First-principles data

According to HSE06//r2SCAN+rVV10, diamond(100)(2×1) + 7.9 O/nm², adsorbed on the bare symmetric-dimer surface (lateral cell area of 1.01 nm²) (remark: a rebuilt layer, which a real surface needn't reach; r2SCAN+rVV10 missed its lab check on level shifts; r2SCAN+rVV10's magnetism here may be an artefact) has a vacuum-referenced VBM of the slab's upper half of -8.83 eV and a lowest unoccupied state in the upper half of the slab, referenced to the vacuum level of -5.41 eV.
At the r2SCAN+rVV10 level, initially bare Si(111), with adatoms and rest atoms (2×2), after adsorbing 10.4 F per nm² (1.53 nm² cell) (remark: a rebuilt layer, which a real surface needn't reach; this method missed its lab check on level shifts) shows a vacuum-referenced VBM of the slab's upper half of -6.60 eV and a lowest unoccupied state in the upper half of the slab, referenced to the vacuum level of -5.42 eV.
According to r2SCAN+rVV10, GaN(0001), with NH2 on three in four of the top Ga atoms and NH3 on the rest, after replacing 8.6 NH2 per nm² by Cl (1.05 nm² cell) (remark: the polar slab has an unscreened field) has a vacuum-referenced VBM of the slab's upper half of -6.45 eV and a lowest unoccupied state in the upper half of the slab, referenced to the vacuum level of -3.64 eV.
At the r2SCAN+rVV10 level, HBr/hexagonal La2O3(0001) at 1.7 HBr nm⁻², from the clean surface (lateral cell area of 1.20 nm²) shows a vacuum-referenced VBM of the slab's upper half of -6.17 eV and a lowest unoccupied state in the upper half of the slab, referenced to the vacuum level of -2.03 eV.
At the r2SCAN+rVV10 level, initially bare (110)-oriented rutile GeO2 after a surface uptake of 0.9 × 10¹⁴ HCl/cm² (lateral cell area of 1.07 nm²) (remark: sensitive to the slab's thickness) shows a vacuum-referenced VBM of the slab's upper half of -8.20 eV and a lowest unoccupied state in the upper half of the slab, referenced to the vacuum level of -5.81 eV.
At the HSE06//r2SCAN+rVV10 level, bare AlN(10-10) following chlorine adsorption, 2.2 × 10¹⁴ cm⁻² Cl added (lateral cell area of 0.93 nm²) shows a vacuum-referenced VBM of the slab's upper half of -7.49 eV and a lowest unoccupied state in the upper half of the slab, referenced to the vacuum level of -5.30 eV.
At the HSE06//r2SCAN+rVV10 level, Br-covered 4H-SiC(11-20) (bare starting surface, 3.7 Br nm⁻²) (lateral cell area of 1.07 nm²) (remark: r2SCAN+rVV10 missed its lab check on level shifts) shows a vacuum-referenced VBM of the slab's upper half of -6.46 eV and a lowest unoccupied state in the upper half of the slab, referenced to the vacuum level of -4.92 eV.
According to HSE06//r2SCAN+rVV10, α-quartz SiO2(10-10) with 7.6 vicinal silanols per nm², after replacing 0.8 OH per nm² by Cl (lateral cell area of 1.31 nm²) has a vacuum-referenced VBM of the slab's upper half of -9.19 eV and a lowest unoccupied state in the upper half of the slab, referenced to the vacuum level of -1.44 eV.